HSE12 predicts that the nickel antimonide Ni3Sb (space group P63/mmc, No. 194) has a theoretical electronic band gap of 0.00 eV.
revTPSS gives TiSiO4 (space group Cmmm) (at 10 GPa) a theoretical electronic band gap of 1.09 eV.